crystal & space group & system & functional & remark & result \\
\hline
amorphous Si36O75H6 cell representing SiO2 with one OH per six silicon atoms & - & reaction Si-O + HF → Si-F + H-O of one molecule with one Si-O bond, one bond selected for low ETS, r = 1.64 Å, CN(attacked Si) = 4 O, CN(leaving O) = 2 Si, θ(Si–O–Si) = 120° & PBE0-D3(BJ) on r2SCAN+rVV10 geometries & the glass is a bond-switching model & computed Γ-point band gap of the cell before the molecule is introduced 8.28 eV; computed Γ-point electronic gap of the cell in the initial state (molecule in place, not yet reacted) 8.31 eV; computed gamma-point energy gap of the simulation cell at the TS geometry 8.22 eV; computed zone-center band gap of the reacted supercell 8.23 eV \\
4H-carborundum & - & Ag at the C position (Ag_C), 4H polytype, C(h) site, q = +3, no phonon-carrier scattering, defect concentration 1×10²⁰ cm⁻³, directionally averaged & PBEsol (partly with r2SCAN force constants) + T-matrix and Boltzmann transport & the same calculation in r2SCAN missed its lab check on dopants that give free carriers; the defect's scattering is probably a little low; from a small supercell, whose images affect the defect strongly & κ_lat(200 K) 178 W/(m K); κ_lat(400 K) 117 W/(m K); κ_lat(600 K) 86.7 W/(m K) \\
neutral Fe atom interacting with a neutral Cd atom in vacuum & - & lowest-energy state found, with respect to the isolated atoms & scalar-relativistic Hartree-Fock & not checked against measurements & energy relative to the separated atoms at R = 0.3 Å 7991.9 eV; energy relative to the separated atoms at R = 0.35 Å 5376.8 eV; energy relative to the separated atoms at R = 0.4 Å 3746.1 eV; energy relative to the separated atoms at R = 0.45 Å 2700.0 eV; energy relative to the separated atoms at R = 0.5 Å 1988.7 eV; energy relative to the separated atoms at R = 0.6 Å 1056.4 eV \\
O interstitial defect in amorphous InGaZnO4 & - & at a site where it rests at charge 0 as a peroxide ion, with O bonded to Ga at 1.86 Å, and O bonded to Zn at 2.01 Å, In at 2.15 Å & DD-PBE0 & a learned potential made the glass; not checked against measurements, and a related check on crystals missed; one site in one model & Ec − ε(0/2-) 1.33 eV; ε(0/2-) − Ev 2.18 eV \\
gas-phase dissociation SiMe3(acac)⁻ → SiMe2(acac) + CH3⁻ & - & acac: acetylacetonato & ωB97M-V//ωB97X-D3(BJ) & not checked against measurements & fragmentation energy at 0 K 2.09 eV \\
a shorted capacitor of tetragonal (P4mm) BaTiO3 (001) between SrO-ended SrRuO3(001) electrodes & - & 17 cation planes thick, ending in TiO2, cubic perovskite SrRuO3 strained to fit the film, abrupt single-domain model, at the interface that the polarization points toward & r2SCAN+rVV10 & not checked against measurements & interfacial Ti–Sr contact density (Ti in the film, Sr in the electrode) 25.4 per nm²; length of the shortest contact between titanium in the film and strontium in the electrode 3.40 Å; interatomic distance averaged over Ti(film)···Sr(electrode) contacts 3.40 Å; interfacial Ba–Sr contact density (Ba in the film, Sr in the electrode) 6.4 per nm²; length of the shortest contact between barium in the film and strontium in the electrode 3.96 Å; interatomic distance averaged over Ba(film)···Sr(electrode) contacts 3.96 Å \\
PH3(a) → PH2(a) + H(a) on NiSi(111)-Ni/Si & - & - & optB88-vdW//rev-vdW-DF2 & not checked against measurements & energy of reaction with all species adsorbed separately -0.85 eV \\
Ti at the Σ5 (210)[001] symmetric tilt grain boundary in fcc Cu & - & substituting for Cu, 3.5 solute atoms per nm² & DFT-r2SCAN & the solute changed the boundary's structure & nearest-neighbor Ti-Cu distance (shortest) 2.48 Å; Bader-analysis charge state of the titanium solute (negative = electrons gained) 1.44 e; dilation normal to the GB plane relative to the clean GB -0.01 Å \\
a-SiO2 slab with 4.1 surface OH per nm² & - & reaction O-[C5H15N2Si]* + MoCl5 → O-MoCl4* + [C5H15N2Si]Cl at a full inhibitor layer of tris(dimethylamino)(methyl)silane (bound by SiMe(NMe2)3 + H* → SiC5H15N2* + C2H7N; 1.4 per nm²), less one molecule per cell,, 10 Pa gas pressure, 1.45 nm² cell & transition-state theory on r2SCAN+rVV10 & not checked against measurements; one patch of a glass that a learned potential made; the slab has a lower form; with estimated vibrations & log10 of the net turnover frequency in s⁻¹ at 250 °C, neglecting competing reactions -18.5; log10 of the net turnover frequency in s⁻¹ at 400 °C, neglecting competing reactions -14.7; log10 of the net turnover frequency in s⁻¹ at 550 °C, neglecting competing reactions -12.2 \\
free-standing wurtzite (P6_3mc) AlN(0001) slab with 10 cation layers & - & 2×2 cell, with 1 × (N³⁻ added on the positive face and N³⁻ taken off on the negative face) per 33 Å² cell & r2SCAN+rVV10 & not checked against measurements & expansion (+) or contraction (−) of the 1–2 cation layer spacing relative to bulk (numbering starts at the face the polarization points toward) -0.3 %; expansion (+) or contraction (−) of the 2–3 cation layer spacing relative to bulk (numbering starts at the face the polarization points toward) -0.1 %; expansion (+) or contraction (−) of the 3–4 cation layer spacing relative to bulk (numbering starts at the face the polarization points toward) -0.1 %; expansion (+) or contraction (−) of the 4–5 cation layer spacing relative to bulk (numbering starts at the face the polarization points toward) -0.1 %; expansion (+) or contraction (−) of the 5–6 cation layer spacing relative to bulk (numbering starts at the face the polarization points toward) -0.1 %; expansion (+) or contraction (−) of the 6–7 cation layer spacing relative to bulk (numbering starts at the face the polarization points toward) -0.1 % \\
gaseous BH(NMe3) & - & name: hydrido(trimethylamine)boron & binary-encounter-Bethe (BEB) theory on Hartree-Fock orbitals with an ωB97M-V threshold & not checked against measurements; a ground state's spin is unsure & Maxwellian EII rate coefficient at kT_e = 2 eV 2.2e-15 m³/s; Maxwellian EII rate coefficient at kT_e = 3 eV 8.4e-15 m³/s; Maxwellian EII rate coefficient at kT_e = 5 eV 3.1e-14 m³/s; Maxwellian EII rate coefficient at kT_e = 10 eV 1.2e-13 m³/s \\
aqueous cleavage of the In-O bond of In(OH)2(H2O)-OSn(OH)3 (a cluster model of an oxide of In, Ga, Zn or Sn, such as IGZO or ITO) by H3PO4 & - & microsolvated by 3 extra waters, 1 mol/L etchant, metal binds the entering ligand first & ωB97M-V/SMD//B3LYP-D4 & this method missed its lab check; includes the metal's uptake of water; the metal may hold too few waters; forms with a further bridge, which can be much lower, were left out & ΔG of the reactant complex vs. separated reactants (25 °C) -78.7 kJ mol⁻¹; G(intermediate) − G(separated reactants) at 25 °C (bond intact, new non-aqua ligand on the metal) -130.8 kJ mol⁻¹; ΔG(isolated reactants → transition state 2) for cleavage of the In–O bond at 25 °C -87.9 kJ mol⁻¹; Gibbs free energy of the product complex relative to the separated reactants at 25 °C -90.0 kJ mol⁻¹ \\
2L MoS2 (R-type, AbA BcB → AbA CaC sliding) & - & biaxial strain ε = +2%, site order: bottom to top, uppercase = anion & r2SCAN+rVV10 & not checked against measurements & lattice constant set equal to that of the correspondingly strained monolayer 3.235 Å; change in the electrostatic potential step (top vacuum minus bottom vacuum) 120.5 mV; switchable 2D polarization (half the absolute change in out-of-plane dipole moment per unit area) 0.533 pC/m; interlayer adhesion energy 21.02 meV Å⁻²; interlayer sliding barrier 15.70 meV per unit cell; sliding barrier per area ΔE/A 1.732 meV Å⁻² \\
gaseous BCl(OH) & - & name: chloro(hydroxo)boron & binary-encounter-Bethe (BEB) theory on Hartree-Fock orbitals with an ωB97M-V threshold & not checked against measurements & total ionization cross section at an incident electron energy of 70 eV 6.53 Å²; total ionization cross section at an incident electron energy of 100 eV 6.41 Å²; total ionization cross section at an incident electron energy of 200 eV 5.14 Å²; total ionization cross section at an incident electron energy of 500 eV 3.05 Å²; total ionization cross section at an incident electron energy of 1000 eV 1.85 Å² \\
amorphous indium gallium zinc oxide with an atomic ratio of In:Ga:Zn = 3:2:1 & - & O atom (of a hydroxyl; neighbours In at 2.09 Å (which has 5 O), In at 2.19 Å (6 O); H at 0.985 Å; 0.98 Å from the defect) at interstitial H (charge +1; as a hydroxyl; nearest metals In at 2.5 Å, In at 2.7 Å, In at 2.7 Å, In at 2.9 Å and Ga at 2.9 Å) & r2SCAN ΔSCF & a learned potential made the glass; without the cell's charged background, about 0.2 eV higher per unit of positive charge & O 1s core-level binding energy shift relative to the O average in the defect-free film 1.27 eV \\
reaction Ta(N(CH3)2)4(NH)* → Ta(HN(CH3)2)(N(CH3)2)3N* on N-terminated ε-TaN(10-11) & - & - & RPBE//rev-vdW-DF2 & this method puts whole depositions too far uphill & energy of reaction with all species adsorbed separately -0.27 eV \\
hydrogenated amorphous silicon carbonitride (SiCN:H) with 39% H (modelled as Si36N22C28H54) & - & reaction Si-CH3 + CH3OH → Si-OCH3 + CH4 of one molecule with one Si-CH3 bond, at one 1.87 Å bond picked for a low transition state, with the attacked Si bonded to 2 N and 2 C, and the leaving C to 3 H and 1 Si at angles of 109°, 110° and 114° to the bond, at the transition state & r2SCAN+rVV10 & the glass is a bond-switching model & imaginary frequency (rest of the glass fixed) 563 cm⁻¹; separation between the Si under attack and the departing C 2.23 Å; separation between the Si under attack and the incoming molecule's O 1.89 Å; distance between the attacking molecule's oxygen and the transferring hydrogen 1.06 Å; C(leaving)–H(transferred) distance 1.62 Å \\
short-circuited NbN(111)/Al0.67Sc0.33N(0001)/NbN(111) capacitor with a wurtzite film and N-terminated electrodes & - & ferroelectric: 8 cation layers, single domain, ordering: zigzag minority-cation chains, electrodes: rock-salt NbN strained to the ferroelectric, interfaces: abrupt & RPBE on r2SCAN+rVV10 geometries & the same calculation in r2SCAN+rVV10 missed its lab check; the electrode is strained by up to 5.0%; an electrode reconstructed; includes any change in the interface's bonding & change in the interfacial barrier EC − EF on ferroelectric switching (P away from minus toward the electrode) 0.12 eV \\
electron-induced heterolytic cleavage CH2(SiH3)2 → SiH3CHSiH3⁺ + H⁻ with isomerization of the cation in the gas phase & - & parent molecule: 1,3-disilapropane & ωB97M-V//ωB97X-D3(BJ) & not checked against measurements & thermochemical threshold at 0 K 9.68 eV \\
gas-phase reaction GeCl3(NHiPr) → GeCl3(NH2) + propene & - & - & r2SCAN-D4//PBE0-D3(BJ) & not checked against measurements & one-step activation enthalpy at 298 K 254.1 kJ mol⁻¹ \\
aqueous [VO2F2(OH)]²⁻ & - & trigonal bipyramidal, singlet & B3LYP-D4/C-PCM with no outer waters & - & maximum harmonic vibrational wavenumber 3796 cm⁻¹ \\
boron-doped wurtzite Ga0.75Sc0.25N (16.7% of cation sites) & - & unstressed single-domain crystal, disorder represented by a single Ga28Sc12B8N48 quasirandom cell & r2SCAN+rVV10 & not checked against measurements & e33 1.51 C/m2; e31 -0.59 C/m2; e15 -0.21 C/m2; effective piezoelectric stress coefficient e31,f of a clamped film -1.29 C/m2 \\
amorphous Ga2O3 & - & O atom (bonded to 3 Ga; 3.96 Å from the defect) at interstitial H (charge +1; as a hydroxyl; nearest metals Ga at 2.5 Å, Ga at 2.7 Å, Ga at 2.8 Å, Ga at 2.8 Å and Ga at 2.8 Å) & DFT-r2SCAN & such values missed their lab check; a learned potential made the glass & oxygen-17 quadrupolar coupling C_Q 5.19 MHz; η (EFG) 0.08 \\
δ-SnAu & P6_3/mmc & single-crystalline, specularity parameter p = 0, average over crystal orientations & RPBE + a Boltzmann size-effect model & not checked against measurements; its bulk resistivity comes from a calculation that missed its lab check & 295 K resistivity of a square nanowire, 5 nm × 5 nm cross-section 36.2 uOhm cm; 295 K resistivity of a square nanowire, 10 nm × 10 nm cross-section 24.5 uOhm cm; 295 K resistivity of a square nanowire, 20 nm × 20 nm cross-section 18.7 uOhm cm; 295 K resistivity of a square nanowire, 50 nm × 50 nm cross-section 15.4 uOhm cm \\
C-decorated Σ9 (114)[1-10] symmetric tilt grain boundary in bcc W & - & interstitial solute, 4.69×10¹⁴ atoms/cm² & PBEsol + Landauer transport & the same calculation in r2SCAN missed its lab check on pure metals' clean boundaries; the functionals differ widely on the added resistance; may not be converged & ΔγGB (specific resistance change from the clean GB) 0.28 fΩ m²; resistance-area product 1.51 fΩ m²; 1 − T̄ (T̄ = mean electron transmission probability) 58.9 %; Landauer conductance per unit area 0.3901 ×10¹⁵ S/m² \\
gas-phase dissociative electron attachment e⁻ + InCl2(OtBu) → InCl(OtBu)⁻ + Cl & - & - & r2SCAN-D4//ωB97X-D3(BJ) & not checked against measurements & thermochemical threshold at 0 K 0.82 eV \\
Ca2MgPd2 & Immm & r2SCAN structure, axes a < b < c & r2SCAN with spin–orbit coupling & - & specific Sharvin conductance, (111) plane 0.549 ×10¹⁵ S/m² \\
formation of [Hf(C2H5O7P2)(OH)(H2O)3] from [Hf(OH)4(H2O)2] and C2H8O7P2 in aqueous solution with release of 2 H2O & - & ligand, in any protonation state: 1-hydroxyethane-1,1-diphosphonate & ωB97M-V/SMD//B3LYP-D4 with 12 explicit outer waters & not checked against measurements, and ωB97M-V/SMD's mean absolute error on binding constants is 1.8 log units & log K at 25 °C 16.9; ΔrG⦵(25 °C) -96.5 kJ mol⁻¹ \\
amorphous Al2O3 with 7.2 OH per nm² & - & reaction [C2H3O2]* + Mo(MeCp)(CO)2(NO) → [C2H3O2]Mo(MeCp)(CO)(NO)* + CO (Mo(MeCp)(CO)2(NO) = dicarbonyl(methylcyclopentadienyl)(nitrosyl)molybdenum) at a full inhibitor layer of acetic acid (bound by AcOH + OH* → C2H3O2* + H2O; 5.4 per nm²), less one molecule per cell,, 1.11 nm² cell, gas at 10 Pa & transition-state theory on optB88-vdW//r2SCAN+rVV10 & not checked against measurements; an unconfirmed saddle; one patch of a glass that a learned potential made; the reference layer relaxed to a lower form; the slab has a lower form; with estimated vibrations & log10 of the net turnover frequency in s⁻¹ at 150 °C, neglecting competing reactions -10.6; log10 of the net turnover frequency in s⁻¹ at 250 °C, neglecting competing reactions -8.8; log10 of the net turnover frequency in s⁻¹ at 350 °C, neglecting competing reactions -7.5 \\
gadolinium-doped wurtzite GaN (8.33% of cation sites) & - & (0001) layer biaxially strained by -1%, one Ga44Gd4N48 quasirandom cell, no configurational averaging & r2SCAN+rVV10 & not checked against measurements & kt^2 2.1 % \\
C & Fd-3m & in compression along [111], other stresses relaxed & DFT-PBEsol & - & true compressive stress at 12% compression 196.5 GPa; true compressive stress at 14% compression 239.1 GPa; true compressive stress at 16% compression 284.3 GPa; true compressive stress at 18% compression 331.9 GPa; true compressive stress at 20% compression 381.3 GPa; true compressive stress at 22% compression 431.3 GPa \\
cleavage of the Si–N bond of Si(OH)2-NH in cyclic Si(OH)2NH(SiH2NH), a cluster model for silicon nitride, by aqueous OH⁻ & - & 3 additional explicit water molecules, 1 M etchant, associative mechanism & LC-ωPBE-D3(BJ)/SMD//B3LYP-D4 & this method missed its lab check; in ωB97M-V/SMD it lies below a neighboring minimum, so is no barrier from that side & ΔG‡ of TS2 (Si–N scission with 2 H transfers, 25 °C) measured from the separated reactants -1.1 kJ mol⁻¹ \\